Calculated properties

G0W0@ωB97X-D3(BJ)//ωB97X-D3(BJ) run on gaseous Mn(OH)(CO)3, name: tricarbonyl(hydroxo)manganese (remark: not checked against measurements) finished: binding energy of occupied level 7 (counted from the highest, with levels of like energy grouped) = 17.3 eV, binding energy of occupied level 8 (counted from the highest, with levels of like energy grouped) = 19.0 eV, binding energy of occupied level 9 (counted from the highest, with levels of like energy grouped) = 19.7 eV, binding energy of occupied level 10 (counted from the highest, with levels of like energy grouped) = 30.0 eV, binding energy of occupied level 11 (counted from the highest, with levels of like energy grouped) = 34.9 eV
G0W0@ωB97X-D3(BJ)//ωB97X-D3(BJ) run on gaseous RuF2(OH), name: difluoro(hydroxo)ruthenium (remark: not checked against measurements) finished: binding energy of occupied level 7 (counted from the highest, with levels of like energy grouped) = 13.0 eV, binding energy of occupied level 8 (counted from the highest, with levels of like energy grouped) = 13.3 eV, binding energy of occupied level 9 (counted from the highest, with levels of like energy grouped) = 14.1 eV, binding energy of occupied level 10 (counted from the highest, with levels of like energy grouped) = 14.2 eV, binding energy of occupied level 11 (counted from the highest, with levels of like energy grouped) = 14.5 eV, binding energy of occupied level 12 (counted from the highest, with levels of like energy grouped) = 14.8 eV
G0W0@ωB97X-D3(BJ)//ωB97X-D3(BJ) run on gaseous AgF2, name: silver difluoride (remark: not checked against measurements) finished: binding energy of occupied level 7 (counted from the highest, with levels of like energy grouped) = 16.1 eV, binding energy of occupied level 8 (counted from the highest, with levels of like energy grouped) = 16.1 eV, binding energy of occupied level 9 (counted from the highest, with levels of like energy grouped) = 16.7 eV, binding energy of occupied level 10 (counted from the highest, with levels of like energy grouped) = 17.7 eV, binding energy of occupied level 11 (counted from the highest, with levels of like energy grouped) = 34.6 eV, binding energy of occupied level 12 (counted from the highest, with levels of like energy grouped) = 35.1 eV
G0W0@ωB97X-D3(BJ)//ωB97X-D3(BJ) run on gaseous IrO(OH)2, name: dihydroxooxoiridium (remark: not checked against measurements) finished: binding energy of occupied level 7 (counted from the highest, with levels of like energy grouped) = 12.9 eV, binding energy of occupied level 8 (counted from the highest, with levels of like energy grouped) = 13.3 eV, binding energy of occupied level 9 (counted from the highest, with levels of like energy grouped) = 14.7 eV, binding energy of occupied level 10 (counted from the highest, with levels of like energy grouped) = 15.2 eV, binding energy of occupied level 11 (counted from the highest, with levels of like energy grouped) = 15.5 eV, binding energy of occupied level 12 (counted from the highest, with levels of like energy grouped) = 15.9 eV
G0W0@ωB97X-D3(BJ)//ωB97X-D3(BJ) run on gaseous BMe2(hfac), name: (hexafluoroacetylacetonato)dimethylborane finished: binding energy of occupied level 7 (counted from the highest, with levels of like energy grouped) = 14.2 eV, binding energy of occupied level 8 (counted from the highest, with levels of like energy grouped) = 14.4 eV, binding energy of occupied level 9 (counted from the highest, with levels of like energy grouped) = 15.0 eV, binding energy of occupied level 10 (counted from the highest, with levels of like energy grouped) = 15.6 eV, binding energy of occupied level 11 (counted from the highest, with levels of like energy grouped) = 16.0 eV, binding energy of occupied level 12 (counted from the highest, with levels of like energy grouped) = 16.5 eV
G0W0@ωB97X-D3(BJ)//ωB97X-D3(BJ) run on gaseous CrBr4, name: chromium tetrabromide (remark: not checked against measurements) finished: binding energy of occupied level 7 (counted from the highest, with levels of like energy grouped) = 12.8 eV, binding energy of occupied level 8 (counted from the highest, with levels of like energy grouped) = 13.3 eV, binding energy of occupied level 9 (counted from the highest, with levels of like energy grouped) = 13.4 eV, binding energy of occupied level 10 (counted from the highest, with levels of like energy grouped) = 24.3 eV, binding energy of occupied level 11 (counted from the highest, with levels of like energy grouped) = 24.7 eV
G0W0@ωB97X-D3(BJ)//ωB97X-D3(BJ) run on gaseous Ti(OtBu), name: (tert-butoxo)titanium (remark: not checked against measurements; a ground state's spin is unsure) finished: binding energy of occupied level 7 (counted from the highest, with levels of like energy grouped) = 13.4 eV, binding energy of occupied level 8 (counted from the highest, with levels of like energy grouped) = 14.1 eV, binding energy of occupied level 9 (counted from the highest, with levels of like energy grouped) = 15.5 eV, binding energy of occupied level 10 (counted from the highest, with levels of like energy grouped) = 16.0 eV, binding energy of occupied level 11 (counted from the highest, with levels of like energy grouped) = 18.4 eV, binding energy of occupied level 12 (counted from the highest, with levels of like energy grouped) = 22.5 eV
G0W0@ωB97X-D3(BJ)//ωB97X-D3(BJ) run on gaseous SiCl3(O2CH), name: trichloro(formato)silane finished: binding energy of occupied level 7 (counted from the highest, with levels of like energy grouped) = 13.4 eV, binding energy of occupied level 8 (counted from the highest, with levels of like energy grouped) = 14.4 eV, binding energy of occupied level 9 (counted from the highest, with levels of like energy grouped) = 15.2 eV, binding energy of occupied level 10 (counted from the highest, with levels of like energy grouped) = 16.6 eV, binding energy of occupied level 11 (counted from the highest, with levels of like energy grouped) = 16.9 eV, binding energy of occupied level 12 (counted from the highest, with levels of like energy grouped) = 17.8 eV